Simulation summary

rVV10 gives a sheet of ScInS3 (space group Cmc21) (1 layer) a reciprocal of the direction-averaged inverse hole effective mass of 0.414 m₀.
r2SCAN gives Ba3Bi2SSr (space group Immm) (remark: doubtful) a reciprocal of the direction-averaged inverse hole effective mass of 0.560 m₀.
r2SCAN+D3(BJ) gives a sheet of HfPt2S3Se3 (space group Cm) (1 layer) a reciprocal of the direction-averaged inverse hole effective mass of 0.242 m₀.
LDA gives AsClTe (space group P6_3mc) a reciprocal of the direction-averaged inverse hole effective mass of 0.678 m₀.
rVV10 predicts that a sheet of SnS2 (space group R-3m) (3 layers) has a reciprocal of the direction-averaged inverse hole effective mass of 1.722 m₀.
r2SCAN predicts that Au3CsRb2Sb2 (space group R-3m) has a reciprocal of the direction-averaged inverse hole effective mass of 0.469 m₀, a GH of 8.68 GPa, a Hill Young's modulus EH of 22.58 GPa, an elastic stiffness coefficient c11 of 27.48 GPa, an elastic stiffness coefficient c12 of 10.55 GPa and an elastic stiffness coefficient c13 of 14.64 GPa.
r2SCAN gives Ag2AlF5 (space group Immm) (remark: doubtful) a reciprocal of the direction-averaged inverse hole effective mass of 4.783 m₀.
GAM gives Ag3BGa2O12Zn6 (space group I222) a reciprocal of the direction-averaged inverse hole effective mass of 2.184 m₀.
PBEsol gives Br3GeIn (space group R-3) a reciprocal of the direction-averaged inverse hole effective mass of 0.429 m₀, an elastic stiffness coefficient c11 of 18.06 GPa, an elastic stiffness coefficient c12 of 16.62 GPa, an elastic stiffness coefficient c13 of 17.06 GPa and an elastic stiffness coefficient c33 of 30.25 GPa.
SCAN gives H6IrNaPb (space group F-43m) (remark: doubtful) a reciprocal of the direction-averaged inverse hole effective mass of 2.182 m₀.
r2SCAN+rVV10 predicts that a sheet of CaSn2Br6 (space group C2/m) (1 layer) has a reciprocal of the direction-averaged inverse hole effective mass of 1.899 m₀.
EV93 predicts that FIrS (space group P3m1) has a reciprocal of the direction-averaged inverse hole effective mass of 1.212 m₀.
r2SCAN+rVV10 predicts that an atomically thin sheet of At2Pb (space group P6_3mc) (thickness of 2 layers) has a reciprocal of the direction-averaged inverse hole effective mass of 1.166 m₀.
rVV10 predicts that O3PbRu (space group P2_1/m) has a reciprocal of the direction-averaged inverse hole effective mass of 0.560 m₀, a GH of 37.62 GPa, a Hill Young's modulus EH of 100.0 GPa and a Poisson's ratio νH in the Hill approximation of 0.330.
PBEsol gives LiAlTe2 (space group I-42d) a reciprocal of the direction-averaged inverse hole effective mass of 0.413 m₀ and a highest Γ-point phonon frequency of the simulation cell of 336.0 cm^-1.
PBEsol predicts that Ag3AuS2 (space group Ibam) (remark: doubtful: it relaxed to a cell whose proportions differ from the given one's by over 8%) has a reciprocal of the direction-averaged inverse hole effective mass of 0.759 m₀, a GH of 9.91 GPa, a Hill Young's modulus EH of 28.13 GPa, a Poisson's ratio νH in the Hill approximation of 0.419 and a polycrystalline longitudinal sound velocity of 2.843 km s⁻¹.
AM05 gives Ba2Hf3O8 (space group C2/m) (remark: doubtful) a reciprocal of the direction-averaged inverse hole effective mass of 2.931 m₀.
r2SCAN predicts that O7SSn4 (space group R3) has a reciprocal of the direction-averaged inverse hole effective mass of 2.363 m₀, a median optical excitation energy of 7.061 eV and a ΔE_mix vs. Pa-3 SnO2 and Pa-3 SnS2 of 147.7 meV per atom.
r2SCAN predicts that AsCdSbSi (space group I2_12_12_1) has a reciprocal of the direction-averaged inverse hole effective mass of 0.108 m₀, a GH of 28.97 GPa, a Hill Young's modulus EH of 74.54 GPa, a ΔE_mix vs. I-42d CdSiAs2 and I-42d CdSiSb2 of 27.37 meV per atom, a Poisson's ratio νH in the Hill approximation of 0.287 and a polycrystalline longitudinal sound velocity of 4.330 km s⁻¹.
MGGAC gives F2HfO6P2 (space group P-3m1) (remark: doubtful) a reciprocal of the direction-averaged inverse hole effective mass of 2.233 m₀.
r2SCAN+rVV10 predicts that Cl3LiMn (space group R-3) (remark: doubtful) has a reciprocal of the direction-averaged inverse hole effective mass of 2.425 m₀.
r2SCAN predicts that an atomically thin sheet of 3R-CCl2Lu2 (thickness of 2 layers) has a reciprocal of the direction-averaged inverse hole effective mass of 0.783 m₀.
vdW-DF2 predicts that an atomically thin sheet of nickel perrhenate (space group P-3m1) (thickness of 2 layers) has a reciprocal of the direction-averaged inverse hole effective mass of 2.590 m₀ and a maximum local spin moment of 1.618 μB.
r2SCAN gives HgTe3Zn2 (space group P3m1) a reciprocal of the direction-averaged inverse hole effective mass of 0.155 m₀.